First-principles data

Substitutional Sn on the Hf site in m-hafnia (charge -1, spin 1/2, about C1 symmetry, nucleus: O with 3 Hf at 2.12 to 2.19 Å and 1 Sn at 2.31 Å, 2.31 Å from the atom with the most spin) was studied in DD-PBE0 on HSE06 geometries (remark: this charge is never the stable one), where its a$_{iso}$(¹⁷O) equals -103 MHz, its anisotropic ¹⁷O hyperfine coupling constant b (A∥ = a + 2b) equals -12.0 MHz, its e²qQ/h for ¹⁷O equals -0.82 MHz and its N↑ − N↓ in the atom's Voronoi cell equals 0.093 electrons. Within r²SCAN on HSE06 geometries, substitutional P on the O site in α-quartz silicon dioxide (charge 0, spin 1/2, about C1 symmetry, nucleus: O with 2 Si at 1.61 Å, 2.97 Å from the atom with the most spin) (remark: in a test radical the isotropic part was over 25% off the all-electron value) is found to have an a$_{iso}$(¹⁷O) of -11.6 MHz and an anisotropic ¹⁷O hyperfine coupling constant b (A∥ = a + 2b) of -2.47 MHz. Within r²SCAN on HSE06 geometries, N on O's site next to a vacancy of Al in alpha-Al2O3 in R-3c (charge -1, spin 1/2, about C1 symmetry, nucleus: O with 1 N at 1.42 Å and 2 Al at 1.92 to 2.00 Å, 1.42 Å from the atom with the most spin) (remark: in a test radical the isotropic part was over 25% off the all-electron value) is found to have an a$_{iso}$(¹⁷O) of -20.4 MHz and an anisotropic ¹⁷O hyperfine coupling constant b (A∥ = a + 2b) of -17.1 MHz.